First-principles data

Within r²SCAN, Y6SbS4 in C2/m is found to have a bulk modulus of 79 GPa.

Within r²SCAN+rVV10, TaTeS in P21/m is found to have a bulk modulus of 41 GPa.

Within r²SCAN, RbTi2OSe2 in P4/mmm is found to have a bulk modulus of 53 GPa.

ThMn3Al2 in P6/mmm was studied in r²SCAN, where its bulk modulus equals 76 GPa.

Within r²SCAN+U, LiVSiO4 in Cmcm is found to have a bulk modulus of 158 GPa.

Ni4Pd in Immm was studied in r²SCAN, where its bulk modulus equals 206 GPa.

NaSmF4 in P1 was studied in r²SCAN, where its bulk modulus equals 80 GPa.

Cu3AlS4 in P-43m was studied in r²SCAN, where its bulk modulus equals 89 GPa.